Calculated properties

crystal & space group & system & theory & result \\
\hline
MgO & Fm-3m & Br on O's site, charge +1 & HSE06 & onsite force constant Φ$_{ii}$ of the bromine atom along any direction 18.1 eV/Å² \\
wurtzite AlN & P63mc & Br on N's site, charge +2 & PBEsol & smallest eigenvalue of the on-site force-constant matrix of Br 11.5 eV/Å²; Br self-force constant in the principal direction of intermediate stiffness 12.9 eV/Å²; on-site force constant of Br along the stiffest direction 12.9 eV/Å² \\